DFT results

ferroelectric orthorhombic hafnia, Hf vacancy paired with an O vacancy, charge -1, spin 1/2, on the O site with 3 Hf at a mean 2.10 Å, about C1 symmetry, nucleus: O with 3 Hf at 2.06 to 2.21 Å and 1 O at 2.22 Å, 2.22 Å from the atom with the most spin
functional: DD-PBE0 on HSE06 geometries
remark: this charge is never the stable one; the electron may be partly the host's own
¹⁷O isotropic hyperfine coupling constant: -51.7 MHz
¹⁷O dipolar hyperfine coupling T (A∥ = a_iso + 2T): -46.8 MHz
¹⁷O nuclear quadrupole coupling e²Qq/h: -3.98 MHz
local spin population from Voronoi analysis: 0.283 electrons

low quartz (silicon dioxide), Si-site B paired with O-site C, charge -1, spin 1, about C1 symmetry, nucleus: O with 2 Si at 1.60 to 1.64 Å, 2.84 Å from the atom with the most spin
functional: DD-PBE0 on HSE06 geometries
¹⁷O isotropic hyperfine coupling constant: -3.94 MHz
¹⁷O dipolar hyperfine coupling T (A∥ = a_iso + 2T): -1.97 MHz
¹⁷O nuclear quadrupole coupling e²Qq/h: -5.23 MHz
local spin population from Voronoi analysis: 0.027 electrons